The (010) surface of CrB-type NbB (Cmcm) was studied in RPBE, where its RPBE molecular adsorption energy of CO equals -2.92 eV.

Within RPBE, the (0001) surface of hexagonal InHf4N3 (indium hafnium nitride) (P6_3/mmc, no. 194) is found to have a RPBE molecular adsorption energy of CO of -2.22 eV.

The (116) surface of tetragonal Ni7SnP2 (nickel tin phosphide) (I4/mmm, no. 139) was studied in RPBE, where its RPBE molecular adsorption energy of CO equals -1.75 eV.

Within RPBE, the (130) surface of orthorhombic Hf2ZrAs (hafnium zirconium arsenide) (Cmcm, no. 63) is found to have a RPBE molecular adsorption energy of CO of -3.30 eV.

The (210) surface of orthorhombic ZrMnAs (zirconium manganese arsenide) (Pnma, no. 62) was studied in RPBE, where its RPBE molecular adsorption energy of CO equals -1.83 eV.

The (001) surface of tetragonal NdCo2B2 (neodymium cobalt boride) (I4/mmm, no. 139) was studied in RPBE, where its RPBE molecular adsorption energy of CO equals -1.38 eV.

a (001)-oriented tetragonal Hf-Ru compound Hf5Ru3 surface (P4/mmm, no. 123) was studied in RPBE, where its RPBE molecular adsorption energy of CO equals -3.39 eV.

a (0001)-oriented Hf2AlC MAX phase surface was studied in RPBE, where its RPBE molecular adsorption energy of CO equals -2.46 eV.

a (110)-oriented full-Heusler Co2FeGe surface was studied in RPBE, where its RPBE molecular adsorption energy of CO equals -1.55 eV.